Simulation summary

[LAK on r2SCAN geometries] a-InGaZnO (In:Ga:Zn = 10:1:1), In atom (bonded to 6 O; to 7 O without the defect; 2.38 Å from the defect) at an O vacancy (charge +2; the missing O was bonded to 2 In and 1 Ga; nearest metals Ga at 1.3 Å, In at 2.4 Å, In at 2.5 Å, Zn at 2.9 Å and In at 3.3 Å) (remark: such values missed their lab check, which had only other elements; a learned potential made the glass; includes a lasting rearrangement of the glass): C_Q (e²qQ/h) of ¹¹⁵In = 171 MHz
[LAK on r2SCAN geometries] a-InGaZnO (In:Ga:Zn = 2:1:3), In atom (bonded to 5 O and 1 H; to 6 O without the defect; 2.19 Å from the defect) at an O vacancy holding two H (charge 0; as two H on metals; the missing O was bonded to 1 Ga and 3 Zn; nearest metals Zn at 1.9 Å, Zn at 2.0 Å, Zn at 2.5 Å, Ga at 3.2 Å and Zn at 3.3 Å) (remark: such values missed their lab check, which had only other elements; a learned potential made the glass): C_Q (e²qQ/h) of ¹¹⁵In = -316 MHz
[r2SCAN] a-InGaZnO₄ (low density, 4.75 g/cc), In atom (bonded to 5 O; 3.46 Å from the defect) at an O vacancy holding two H (charge 0; as two H on metals; the missing O was bonded to 1 In and 3 Zn; nearest metals Zn at 1.8 Å, In at 1.9 Å, Zn at 2.0 Å, Zn at 3.2 Å and Zn at 3.2 Å) (remark: such values missed their lab check, which had only other elements; a learned potential made the glass; includes a lasting rearrangement of the glass): C_Q (e²qQ/h) of ¹¹⁵In = 239 MHz, ηQ = 0.74
[LAK on r2SCAN geometries] amorphous In-Ga-O with In:Ga = 3:1, In atom (bonded to 6 O; 3.46 Å from the defect) at interstitial H (charge -1; as H on metal; nearest metals In at 1.7 Å, In at 2.0 Å, In at 3.0 Å, In at 3.3 Å and In at 3.4 Å) (remark: such values missed their lab check, which had only other elements; a learned potential made the glass; usually not the lowest form at this charge): C_Q (e²qQ/h) of ¹¹⁵In = 224 MHz
[LAK on r2SCAN geometries] am-In₂O₃, In atom (bonded to 5 O; 3.25 Å from the defect) at interstitial H (charge -1; as a hydroxyl; nearest metals In at 2.5 Å, In at 2.6 Å, In at 2.6 Å, In at 2.7 Å and In at 3.0 Å) (remark: such values missed their lab check, which had only other elements; a learned potential made the glass; it may ionize in a larger cell; metals trap two of the electrons, and in HSE06 such forms are almost never as stable as charge +1; includes a lasting rearrangement of the glass): C_Q (e²qQ/h) of ¹¹⁵In = 242 MHz
[HSE06 on r2SCAN geometries] amorphous In-Ga oxide (In:Ga = 2:1), In atom (bonded to 5 O; to 6 O without the defect; 2.99 Å from the defect) at interstitial H (charge -1; as H on metal; nearest metals Ga at 1.6 Å, In at 2.5 Å, In at 2.8 Å, In at 3.0 Å and Ga at 3.2 Å) (remark: such values missed their lab check, which had only other elements; a learned potential made the glass; usually not the lowest form at this charge): C_Q (e²qQ/h) of ¹¹⁵In = 224 MHz
[LAK on r2SCAN geometries] a-InGaZnO (In:Ga:Zn = 5:1:6), In atom (bonded to 5 O; 2.88 Å from the defect) at interstitial H (charge -1; as a hydroxyl; nearest metals Zn at 2.3 Å, Zn at 2.6 Å, In at 2.7 Å, In at 2.9 Å and In at 2.9 Å) (remark: such values missed their lab check, which had only other elements; a learned potential made the glass; it may ionize in a larger cell; metals trap two of the electrons, and in HSE06 such forms are almost never as stable as charge +1; includes a lasting rearrangement of the glass): C_Q (e²qQ/h) of ¹¹⁵In = -120 MHz
[HSE06 on r2SCAN geometries] a-InGaZnO (In:Ga:Zn = 1:4:1), In atom (bonded to 5 O; to 6 O without the defect; 3.96 Å from the defect) at an O vacancy (charge +2; the missing O was bonded to 2 Ga and 1 Zn; nearest metals Zn at 2.0 Å, Ga at 2.4 Å, Ga at 3.0 Å, Zn at 3.5 Å and In at 3.6 Å) (remark: such values missed their lab check, which had only other elements; a learned potential made the glass): C_Q (e²qQ/h) of ¹¹⁵In = 176 MHz
[LAK on r2SCAN geometries] amorphous In-Ga-O with In:Ga = 1:1, In atom (bonded to 6 O at 2.06 to 2.48 Å), defect-free, melt-quenched sample 5 (remark: such values missed their lab check, which had only other elements; a learned potential made the glass): C_Q (e²qQ/h) of ¹¹⁵In = -147 MHz
[LAK on r2SCAN geometries] amorphous In-Ga oxide (In:Ga = 1:5), In atom (bonded to 6 O; 2.95 Å from the defect) at interstitial H (charge +1; as a hydroxyl; nearest metals Ga at 2.3 Å, Ga at 2.5 Å, Ga at 2.7 Å, In at 2.9 Å and In at 3.1 Å) (remark: such values missed their lab check, which had only other elements; a learned potential made the glass): C_Q (e²qQ/h) of ¹¹⁵In = -135 MHz
[r2SCAN] amorphous In-Zn oxide (In:Zn = 5:1), In atom (bonded to 6 O; 2.65 Å from the defect) (the lower in coupling of 2 such) at interstitial H (charge -1; as a hydroxyl; nearest metals Zn at 2.4 Å, In at 2.6 Å, In at 2.6 Å, In at 2.7 Å and In at 2.9 Å) (remark: such values missed their lab check, which had only other elements; a learned potential made the glass; metals trap two of the electrons, and in HSE06 such forms are almost never as stable as charge +1; includes a lasting rearrangement of the glass): C_Q (e²qQ/h) of ¹¹⁵In = -210 MHz, ηQ = 0.89
[HSE06 on r2SCAN geometries] a-InGaZnO (In:Ga:Zn = 3:2:1), In atom (bonded to 6 O; 3.88 Å from the defect) at an O vacancy (charge +2; the missing O was bonded to 1 In and 2 Ga; nearest metals In at 2.3 Å, Ga at 2.3 Å, Ga at 2.4 Å, In at 2.9 Å and In at 3.4 Å) (remark: such values missed their lab check, which had only other elements; a learned potential made the glass; includes a lasting rearrangement of the glass): C_Q (e²qQ/h) of ¹¹⁵In = 187 MHz
[HSE06 on r2SCAN geometries] amorphous In-Ga-Zn oxide (In:Ga:Zn = 1:1:4), In atom (with a share of the trapped electrons; neighbours O at 2.08 and 2.13 Å; nearest metal Zn at 2.86 Å; 3.28 Å from the defect) at interstitial H (charge -1; as a hydroxyl; nearest metals Ga at 2.5 Å, Zn at 2.6 Å, Zn at 2.6 Å, Zn at 2.9 Å and Ga at 2.9 Å) (remark: such values missed their lab check, which had only other elements; a learned potential made the glass; it may ionize in a larger cell; metals trap two of the electrons, and in HSE06 such forms are almost never as stable as charge +1): C_Q (e²qQ/h) of ¹¹⁵In = 525 MHz, ηQ = 0.54
[r2SCAN] a-InGaZnO (In:Ga:Zn = 4:2:3), In atom (bonded to 5 O; 3.54 Å from the defect) at an O vacancy (charge 0; the missing O was bonded to 1 In, 1 Ga and 1 Zn; nearest metals Ga at 1.7 Å, Zn at 1.9 Å, In at 2.4 Å, Zn at 3.0 Å and Zn at 3.5 Å) (remark: such values missed their lab check, which had only other elements; a learned potential made the glass): C_Q (e²qQ/h) of ¹¹⁵In = -162 MHz, ηQ = 0.62
[LAK on r2SCAN geometries] a-InGaZnO (In:Ga:Zn = 2:3:1), In atom (bonded to 6 O at 2.08 to 2.30 Å), defect-free, melt-quenched sample 3 (remark: such values missed their lab check, which had only other elements; a learned potential made the glass): C_Q (e²qQ/h) of ¹¹⁵In = -159 MHz
[r2SCAN] amorphous In-Zn-O with In:Zn = 1:3, In atom (bonded to 5 O; to 6 O without the defect; 2.57 Å from the defect) at an O vacancy (charge 0; the missing O was bonded to 1 In and 3 Zn; nearest metals Zn at 1.6 Å, Zn at 1.8 Å, Zn at 1.8 Å, In at 2.6 Å and Zn at 3.1 Å) (remark: such values missed their lab check, which had only other elements; a learned potential made the glass): C_Q (e²qQ/h) of ¹¹⁵In = 147 MHz, ηQ = 0.12
[r2SCAN with semicore states] a-InGaZnO (In:Ga:Zn = 1:2:1), In atom (bonded to 6 O at 2.12 to 2.28 Å), defect-free, melt-quenched sample 7 (remark: such values missed their lab check, which had only other elements; a learned potential made the glass): C_Q (e²qQ/h) of ¹¹⁵In = 169 MHz
[HSE06 on r2SCAN geometries] a-InGaZnO (In:Ga:Zn = 4:1:1), In atom (bonded to 6 O; 3.81 Å from the defect) at interstitial H (charge +1; as a hydroxyl; nearest metals In at 2.6 Å, In at 2.7 Å, In at 2.7 Å, In at 3.0 Å and In at 3.1 Å) (remark: such values missed their lab check, which had only other elements; a learned potential made the glass): C_Q (e²qQ/h) of ¹¹⁵In = -211 MHz
[r2SCAN] amorphous In-Zn-O with In:Zn = 2:1, In atom (bonded to 6 O; 3.83 Å from the defect) at interstitial H (charge -1; as a hydroxyl; nearest metals Zn at 2.1 Å, Zn at 2.4 Å, In at 2.7 Å, In at 2.8 Å and In at 2.9 Å) (remark: such values missed their lab check, which had only other elements; a learned potential made the glass; it may ionize in a larger cell; metals trap two of the electrons, and in HSE06 such forms are almost never as stable as charge +1): C_Q (e²qQ/h) of ¹¹⁵In = 123 MHz, ηQ = 0.80
[r2SCAN] amorphous In-Ga-Zn oxide (In:Ga:Zn = 2:1:1), In atom (bonded to 4 O; 3.46 Å from the defect) at an O vacancy (charge 0; the missing O was bonded to 3 In and 1 Zn; nearest metals Zn at 1.5 Å, In at 2.1 Å, In at 2.1 Å, In at 2.6 Å and In at 3.5 Å) (remark: such values missed their lab check, which had only other elements; a learned potential made the glass; it may ionize in a larger cell): C_Q (e²qQ/h) of ¹¹⁵In = -286 MHz, ηQ = 0.65
[r2SCAN] a-InGaZnO (In:Ga:Zn = 3:1:1), In atom (bonded to 6 O; 2.93 Å from the defect) at an O vacancy holding two H (charge 0; as two H on metals; the missing O was bonded to 2 In and 1 Ga; nearest metals In at 1.8 Å, Ga at 2.0 Å, In at 2.9 Å, Zn at 3.1 Å and In at 3.3 Å) (remark: such values missed their lab check, which had only other elements; a learned potential made the glass; includes a lasting rearrangement of the glass): C_Q (e²qQ/h) of ¹¹⁵In = 154 MHz, ηQ = 0.75
[r2SCAN] amorphous In-Zn-O with In:Zn = 1:1, In atom (bonded to 6 O; 3.24 Å from the defect) at interstitial H (charge -1; as H on metal; nearest metals Zn at 1.6 Å, In at 1.9 Å, Zn at 2.2 Å, In at 3.2 Å and In at 3.2 Å) (remark: such values missed their lab check, which had only other elements; a learned potential made the glass; usually not the lowest form at this charge): C_Q (e²qQ/h) of ¹¹⁵In = 172 MHz, ηQ = 0.49
[r2SCAN] amorphous In-Zn-O with In:Zn = 1:5, In atom (with a share of the trapped electrons; neighbours O at 2.15, 2.22, 2.25 and 2.49 Å; nearest metal Zn at 2.61 Å; 2.44 Å from the defect) at an O vacancy holding one H (charge -1; as H on metal; the missing O was bonded to 2 In and 2 Zn; nearest metals Zn at 1.8 Å, In at 2.3 Å, In at 2.4 Å, Zn at 2.7 Å and Zn at 3.6 Å) (remark: such values missed their lab check, which had only other elements; a learned potential made the glass; it may ionize in a larger cell; metals trap two of the electrons, and in HSE06 such forms are almost never as stable as charge +1): C_Q (e²qQ/h) of ¹¹⁵In = -325 MHz, ηQ = 0.63